Calculated properties

crystal, symmetry, method, remark, enthalpy of formation [eV/atom], experiment
Rb3LiAg2Bi2, Pm, GGA-PBEsol, -, -0.24, -
ordered Mg1.5Zn0.5Pd, No. 65, TM, doubtful: it includes the strain energy of another functional's geometry, -0.45, -
BiSbTe3, Cc, MACE-MPA-0 (machine-learned potential), -, -0.11, -
CdPt8, No. 139, PET-MAD-S 1.6 (machine-learned potential), -, -0.10, -
AlTi3, No. 223, r²SCAN, -, -0.23, AlTi3 (ε): formation enthalpy -110 kJ/mol
YTiZrIr2, I-4m2, r²SCAN, -, -0.85, -
Ga2B2N3P, R3m, rev-vdW-DF2, -, -0.44, -
SrLa2NbO6, R-3, GGA-PBEsol, -, -3.11, -